Simulation summary

With r²SCAN+U, we obtain for NpInCs<sub>2</sub>Br<sub>6</sub> (Pmmn) a mean atoms-in-molecules (AIM) charge on Cs of 0.89 e, a mean atoms-in-molecules (AIM) charge on In of 0.76 e, a mean atoms-in-molecules (AIM) charge on Np of 1.97 e and a mean atoms-in-molecules (AIM) charge on Br of -0.75 e.
Calculations on Rh<sub>2</sub>CoCr (Pmmm) with r2SCAN yield an imaginary dielectric function ε<sub>2</sub> (interband only) at 0.5 eV of 108, an imaginary dielectric function ε<sub>2</sub> (interband only) at 0.75 eV of 85, an imaginary dielectric function ε<sub>2</sub> (interband only) at 1 eV of 74, an imaginary dielectric function ε<sub>2</sub> (interband only) at 1.25 eV of 56, an imaginary dielectric function ε<sub>2</sub> (interband only) at 1.5 eV of 41 and an imaginary dielectric function ε<sub>2</sub> (interband only) at 2 eV of 27.
With r²SCAN+rVV10, we obtain for TaMo2Te2Se4 (P3m1) a mean atoms-in-molecules (AIM) charge on Ta of 1.06 e, a mean atoms-in-molecules (AIM) charge on Mo of 1.09 e, a mean atoms-in-molecules (AIM) charge on Te of -0.52 e and a mean atoms-in-molecules (AIM) charge on Se of -0.55 e.
With r2SCAN, we obtain for Sn<sub>2</sub>NdBaS<sub>6</sub> (Pmc2<sub>1</sub>) a CBM effective mass of 0.32 mₑ.
Calculations on CsAlSe<sub>2</sub>O<sub>8</sub> (C2/m) with r2SCAN yield a nearest-neighbour Se–O distance of 1.61 Å, a nearest-neighbour Al–O distance of 1.87 Å and a nearest-neighbour Cs–O distance of 3.10 Å.
With r2SCAN, we obtain for YFeIrGe2 (I-4m2) a magnitude of C<sub>Q</sub>(Ge) of 29.1 MHz and a highest nuclear quadrupole resonance frequency of germanium of 4.80 MHz.
Calculations on AuNbP<sub>2</sub>O<sub>8</sub> (C2/m) with HSE06 yield a computed E<sub>g</sub> (direct) of 2.62 eV, a computed band-gap energy (incl. SOC) of 2.25 eV and a computed spin-orbit-corrected direct band-gap energy of 2.35 eV.
With r²SCAN+rVV10, we obtain for OsCl<sub>2</sub>F<sub>3</sub> (P-1) a mean Os Bader volume of 11.8 Å3, a mean Cl Bader volume of 27.7 Å3 and a mean F Bader volume of 14.8 Å3.